Calculations on a surface Mg atom (bonded to 5 O, and to O of the adsorbate; 0.2 Å above the adsorbate-free surface's top heavy atom; one of 2 alike) beside intact adsorbed HCOOH on bare, unpassivated (100) MgO (at a coverage of 0.71/nm²) with r²SCAN+rVV10 (remark: at best metastable, as a reacted form is lower) yield a shortest Mg-O bond distance of 2.02 angstrom, a maximum Mg–O bond length of 2.34 angstrom and a Mg–O(ads) bond length of 2.03 angstrom.